Calculated properties

| crystal | space group | functional | superconducting critical temperature T_c at μ* = 0.10 [K] | superconducting critical temperature T_c at μ* = 0.16 [K] |
|---|---|---|---|---|
| γ-Mg17Al12 | - | r2SCAN | 0.00 | 0.00 |
| Hf3C2N | P-3m1 | PBEsol+SOC | 0.00 | 0.00 |
| B2 YMg | Pm-3m | r2SCAN | 0.45 | 0.00 |
| π-Mg3FeAl9Si5 | - | r2SCAN | 1.5 | 0.30 |
| monoclinic Ba3Zn2Si4 | C2/m, #12 | r2SCAN | 0.00 | 0.00 |
| cubic ZrTa3C4 | Pm-3m, #221 | r2SCAN | 11 | 6.7 |
| rhombohedral Ta3C2 | R-3m, #166 | PBEsol+SOC | 0.42 | 0.00 |
| cubic yttrium dodecaboride | Fm-3m, #225 | r2SCAN | 0.00 | 0.00 |
| tetragonal Y4Co3Ga16 | P4/mmm, #123 | r2SCAN | 0.00 | 0.00 |
| tetragonal LaPtAgAl2 | P4/nmm, #129 | r2SCAN | 2.1 | 0.82 |
| orthorhombic Y3Cu4Ge4 | Immm, #71 | r2SCAN | 0.00 | 0.00 |
| cubic CaPb3 | Pm-3m, #221 | PBEsol+SOC | 0.38 | 0.00 |